{"formula": "PtAl2", "sg": "Fm-3m", "case": "fluorite-type structure, in shear on (001) along [110], other stresses relaxed", "xc": "r2SCAN", "remark": "not checked against measurements; approximate; only a few wavevectors were tested", "soft-phonon-limited theoretical strength (true stress) [GPa]": 4.99, "engineering shear strain at the onset of instability [%]": 10.3}
{"formula": "O_i in a-In-Ga-O (In:Ga = 2:1)", "xc": "HSE06 (relaxed in HSE06)", "remark": "a learned potential made the glass; not checked against measurements; it may sooner change its charge at most sites; a lower hop is often missed", "standard deviation over sites of the lowest single-hop barrier (charge 0, the O-O bond passes to another pair of O) [eV]": 0.30}